First-principles data

Pd5Te(110) surface (C2/m), t_film = 9.2 Å by r2SCAN+rVV10 (remark: doubtful: it includes the strain energy of another functional's geometry) -> surface energy 1.4 J/m2
IrIn6 (P4/mmm), Ni_Ir defect, substitution level 1/4 by HSE -> substitution energy 0.4 eV